Within rev-vdW-DF2, ZrSnMoSe₆ in P3̄1c, no. 163 is found to have a density of 5.948 g/cm³, an average distance from each atom to its closest neighbor of 2.606 angstrom, a unit-cell parameter a of 6.588 angstrom, a c-axis lattice parameter of 11.58 angstrom, a Sn–neighbour distance averaged over the 6 closest atoms of 2.807 angstrom and a Mo–neighbour distance averaged over the 6 closest atoms of 2.565 angstrom.
The (001) surface of Ru5Pt4 in I4/mmm (5.7 Å film) was studied in GGA-PBEsol, where its workfunction equals 5.20 eV.
Within PET-MAD-S 1.6 (machine-learned potential), ordered Hf₁.₅Ti₂.₅Zn in Amm2, no. 38 is found to have a cell volume per atom of 18.2 A^3/atom.
Sc₂RhZn(110) in P4/mmm, no. 123 (9.1 Å thick film) was studied in GGA-PBEsol, where its workfunction equals 3.78 eV.
A selenium atom occupying a niobium lattice site in rhombohedral perovskite KNbO₃ (1/9 substitution) was studied in HSE (remark: doubtful: it includes the strain energy of another functional's geometry), where its substitution energy equals 9.43 eV.
Within r²SCAN, BaMoFeP₂(100) in I4̄m2, no. 119 (5.8 Å thick film) (remark: doubtful: it includes the strain energy of another functional's geometry) is found to have a surface formation energy of 1.42 J m-2.
Hf substituting for Ta in 2H-TaS2 in P63/mmc (4.17% Hf) was studied in r²SCAN+D3(BJ) (remark: doubtful: the cells may differ in a second way, such as a distortion that only some of them made, so their differences needn't come from the stated change), where its density of states within about 0.4 eV of the Fermi energy equals 0.553 states/eV per atom.
As substituting for Se (site 3 of 4) in Cd2HgSe2Te in Cm (1 in 12) was studied in HSE (remark: doubtful: it includes the strain energy of another functional's geometry), where its substitution energy equals 2.15 eV.
Ta₂AuAl(110) in P4/mmm, no. 123 (8.1 Å thick film) was studied in BEEF-vdW, where its workfunction equals 4.28 eV.
Within HISS+SOC, Ti₂Ta₂C₃ in P1̄, no. 2 is found to have a density of states within about 0.4 eV of the Fermi energy of 0.242 states/eV per atom.
Within HSE, neutral interstitial hydrogen in Pb₂Bi₂S₃Po₂ in P3̄m1, no. 164 (36-atom cell, μi = μi(pure element)) (remark: doubtful: it includes the strain energy of another functional's geometry) is found to have a formation enthalpy of 2.11 eV.
Within PET-OMat-S (machine-learned potential), a neutral molybdenum-on-iridium antisite defect in Mo₆IrCu in Pm3̄, no. 200 (32-atom cell, μi = μi(pure element)) is found to have a formation enthalpy of 1.42 eV.
A nitrogen atom occupying an oxygen lattice site in rhombohedral V₂O₃ (1/24 substitution) was studied in GGA-PBEsol (remark: doubtful), where its substitution energy equals 2.47 eV.
Within r²SCAN, a neutral magnesium-site vacancy (9-fold site) in MgCuAs in Pnma, no. 62 (48-atom cell, μi = μi(pure element)) (remark: doubtful) is found to have a formation enthalpy of 1.16 eV.
Within HSE, a neutral antimony-on-bismuth antisite defect in SrZnBiSb in C2/m, no. 12 (32-atom cell, μi = μi(pure element)) (remark: doubtful: it includes the strain energy of another functional's geometry) is found to have a formation enthalpy of -0.15 eV.
Within HISS, NbMoAs2 in Pc is found to have a calculated electronic band gap of 0.00 eV.
Within r²SCAN, Mg₂CdS₂Se(100) in Cmc2₁, no. 36 (12.3 Å thick film) is found to have a surface formation energy of 0.61 J m-2.
A bismuth atom occupying a germanium lattice site in Sr₂ZrGeO₆ in Fm3̄m, no. 225 (1/4 substitution) was studied in r²SCAN (remark: doubtful: the cell's symmetry or starting geometry may have kept it from a lower structure), where its doped-site bond distance d_avg, averaged over the 6 nearest neighbours equals 2.086 angstrom.
Neutral interstitial oxygen in Ti₆PtIn in Pm3̄, no. 200 (simulation box of 32 atoms) was studied in r²SCAN+D3(BJ)-ATM, where its density of states within about 0.4 eV of the Fermi energy equals 1.027 states/eV per atom.
Within r²SCAN, Fe₂Ir in C2/m, no. 12 is found to have a separation of the closest pair of atoms of 2.500 angstrom.
Within PBEsol+D3, the (11-20) surface of CdAlAsSe in R3m (8.2 Å film) is found to have a calculated smallest valence-to-conduction band gap at the same k-point of 1.774 eV.
The (100) surface of V2AuS4 in Imm2 (4.7 Å film) was studied in HSE, where its density of states within about 0.2 eV of the Fermi energy equals 0.252 states/eV per atom.
Within GGA-PBEsol, Ru₂CoNi₂Al₃ in R3m, no. 160 is found to have a density of states within about 0.2 eV of the Fermi energy of 0.754 states/eV per atom, a spin polarization around the Fermi energy of -49.79 % and a largest atomic spin magnetic moment of 1.691 Bohr magnetons.
Within HSE, Si substituting for C in YAlCO in P63mc (1 in 8) is found to have a substitution energy of 1.55 eV.
Within TASK, SrCaSn(110) in F4̄3m, no. 216 (13.6 Å thick film) is found to have an electron affinity of 1.96 eV.
FeIr₂Rh in Pmm2, no. 25 was studied in LDA+SOC (remark: not the ground state), where its total magnetic moment per atom equals 0.46 μB/atom.
Within r²SCAN-L, BaScSi in P4/nmm is found to have a density of states within about 0.2 eV of the Fermi energy of 1.020 states/eV per atom.
KGeNO(100) in Pca2₁, no. 29 (8.6 Å thick film) was studied in GGA-PBEsol, where its electron affinity equals 2.51 eV.
A neutral selenium-site vacancy (site 5 of 6) in a sheet of TiSnSSe₃ (simulation box of 36 atoms) was studied in r²SCAN (remark: doubtful), where its workfunction equals 5.61 eV.
Within HSE, a manganese atom occupying a magnesium lattice site in spinel Mg₂VO₄ (1/8 substitution) is found to have a density of states within about 0.4 eV of the Fermi energy of 0.000 states/eV per atom, a total spin moment ms of the cell of 9 Bohr magnetons and a largest atomic spin magnetic moment of 4.356 Bohr magnetons.
Within GGA-PBEsol, Cr₃N₂(0001) in R3̄c, no. 167 (9.4 Å thick film) is found to have a density of states within about 0.2 eV of the Fermi energy of 0.857 states/eV per atom.
Within r²SCAN, a neutral Mo vacancy in VMoF6 in R-3 (32-atom cell, from the pure elements) (remark: doubtful: two programs disagree under PBEsol) is found to have a formation enthalpy of 3.14 eV.